- melt-quenched amorphous boron-carbon-hydrogen (44 at.% B, 21 at.% C and 35 at.% H, mass density 2.160 g cm⁻³): r2SCAN (remark: a learned potential made the glass) static relative permittivity εr 11.1
- amorphous Co58Fe26B10Ta6: r2SCAN (remark: a learned potential made the glass) mass density 9.115 g/cm³, average number of nearest neighbors per atom 12.5, average nearest-neighbor bond length 2.511 Å, formation energy 0.0296 eV/atom
- amorphous H50Si32N18 at 1.859 g/cm³: r2SCAN with HSE06's shift (remark: a learned potential made the glass; this method failed a lab check: refractive index) refractive index at 633 nm 2.083
- amorphous Si91Ti9 oxide: r2SCAN (remark: a learned potential made the glass) formation energy -2.926 eV/atom
- amorphous Si41Ca25B19Al15 oxynitride with 10% N: r2SCAN with HSE06's shift (remark: a learned potential made the glass) computed Tauc gap energy ET 5.89 eV, refractive index at 633 nm 1.610
- melt-quenched amorphous Se0.45Sb0.31Te0.19S0.05: r2SCAN+rVV10 (remark: a learned potential made the glass) mass density 5.269 g/cm³, elastic modulus 19.8 GPa, average nearest-neighbor bond length 2.665 Å, formation energy -0.106 eV/atom
- amorphous Sb35Ag15Se50: r2SCAN+rVV10 (remark: a learned potential made the glass) mass density 5.844 g/cm³, elastic modulus 24.6 GPa, average number of nearest neighbors per atom 3.32, average nearest-neighbor bond length 2.707 Å, formation energy -0.137 eV/atom
- melt-quenched amorphous Si0.595Al0.405O1.8: r2SCAN (remark: a learned potential made the glass) formation energy -2.956 eV/atom